First-principles data

We ran r²SCAN on Rb2Cd2SbBi (P4mm) and found that its ΔH_f is -0.47 eV per atom.

We ran r²SCAN on Y2CoNi (P4/mmm) and found that its ΔH_f is -0.24 eV per atom.